First-principles data

crystal	system	theory	remark	segregation energy from the film's middle (negative if favorable) [eV per Ca]
I41/amd TiO2 (anatase) as a freestanding (101) slab 6 cation layers thick	2×1 supercell, non-passivated, 1 Ca_Ti and 1 V_O in each 39 Å² cell, dopants placed in the outermost cation layer	r2SCAN+rVV10	this method missed its lab check	-1.229